Simulation summary

At the the study of doping limits (r2SCAN, against HSE06's band edges) level, chalcopyrite copper indium sulfide shows an n-type Fermi-level limit below E$_{C}$ of -0.259 eV and a p-type Fermi-level pinning energy above the valence-band maximum of -0.15 eV. At the RPBE level, orthorhombic HoNiAl$_{4}$ in Cmcm, no. 63 (remark: −0.55 eV on another face) shows a RPBE adsorption energy of H of -0.15 eV. At the r²SCAN level, orthorhombic Cu$_{4}$Te$_{5}$Se in Pmmn, no. 59 shows a total magnetic moment per atom of 0.00 μB/atom. According to r²SCAN, rhombohedral Pr$_{2}$PdZn$_{16}$ in R3m, no. 160 has a formation energy of -0.34 eV per atom. At the r²SCAN level, hexagonal Ru$_{2}$B$_{3}$ in P6$_{3}$/mmc, no. 194 shows a shear modulus of elasticity of 190 GPa and a Young's modulus of elasticity of 475 GPa. At the HSE level, cubic BaSr$_{3}$O$_{4}$ in Pm$\bar{3}$m, no. 221 shows a calculated lowest direct bandgap of 3.93 eV. At the r²SCAN level, triclinic RhZn$_{16}$Sn$_{15}$As$_{24}$N$_{8}$ in P1, no. 1 shows a formation energy of -0.11 eV per atom. According to r²SCAN, rhombohedral BaAg$_{4}$As$_{2}$ in R$\bar{3}$m, no. 166 has a total magnetic moment per atom of 0.00 μB/atom. According to r²SCAN, the (10$\bar{1}$0) facet of hexagonal Pa$_{2}$PtAl$_{3}$ in P6$_{3}$/mmc, no. 194 has an E$_{surf}$ of 1.55 J/m^2. According to HSEsol, stannite Cu$_{2}$HgGeTe$_{4}$ in I$\bar{4}$2m, no. 121 has a volume of 27.8 Å3/atom. According to r2SCAN+rVV10, trigonal YSc$_{2}$N$_{3}$ in P$\bar{3}$m1, no. 164 has a bulk modulus K of 198 GPa. According to r²SCAN, C at an interstitial site in triclinic Zr$_{7}$N$_{8}$ in P$\bar{1}$, no. 2 has a binding energy (BE) of one additional C atom of -3.37 eV, a relaxation volume of one C interstitial of 7.3 Å^3 and a change in total magnetization of the cell upon insertion of one C atom of 0.00 Bohr magnetons. According to r²SCAN, the (310) surface of Zr4CoPd in I422 has a work function of 3.66 eV. At the r²SCAN level, cubic LiZr$_{63}$ in Im$\bar{3}$m, no. 229 shows a volume of 23.0 Å3/atom. According to r²SCAN, monoclinic Sc$_{6}$Cu$_{2}$O in P2$_{1}$/c, no. 14 has a crystal elongation from the Wulff construction of 1.05, a degree of flatness of the equilibrium particle shape of 1.03, a fraction of the Wulff shape covered by the predominant {hkl} family of 20 %, an average surface energy of the equilibrium crystal shape of 1.562 J/m^2, a formation energy ΔE$_{f}$ for a 5 nm crystallite of -0.649 eV per atom and a sphericity Ψ of the equilibrium particle shape of 0.97. At the r2SCAN+rVV10 level, monoclinic WGa$_{15}$Ge$_{4}$Sb$_{8}$Te$_{4}$ in Cm, no. 8 shows a crystallographic density D$_{x}$ of 5.69 g/cc, a ΔE vs. competing phases of 129 meV atom⁻¹ and a crystal binding energy relative to isolated atoms of 3.29 eV per atom. At the r²SCAN level, the (101) facet of tetragonal Hf$_{4}$CN in I4$_{1}$md, no. 109 shows an E$_{surf}$ of 2.27 J/m^2. According to r2SCAN+U, monoclinic NdCoB$_{5}$O$_{10}$ in P2$_{1}$/c, no. 14 has an OH adsorption free energy of 0.75 eV, an O₂ evolution overvoltage of 1.20 V, a Gibbs free energy change for converting adsorbed OH to adsorbed O of 2.43 eV and an unsigned offset of the step free energy ΔG(OH → O) from 1.6 eV of 0.83 eV. At the r²SCAN level, the (10$\bar{1}$0) facet of rhombohedral Sm$_{2}$Co$_{15}$Ga$_{2}$ in R$\bar{3}$m, no. 166 shows a work function of 3.98 eV. At the HSE level, Magnéli phase V$_{7}$O$_{13}$ shows a calculated bandgap of 0.25 eV. According to r²SCAN, SrLa3Ru in Pm-3m has a total magnetic moment per atom of 0.00 μB/atom. At the LDA level, the (100) facet of CsCl-type ZrOs shows a work function of 3.91 eV. At the r²SCAN level, tetragonal Ti$_{2}$ZnGa in P4/mmm, no. 123 shows a formation energy of -0.42 eV per atom. At the the study of a defect (r2SCAN, against HSE06's band edges) level, Zn on In's site in In3AlP4 in P-43m shows a formation energy of the dopant with the Fermi level at midgap of 0.18 eV.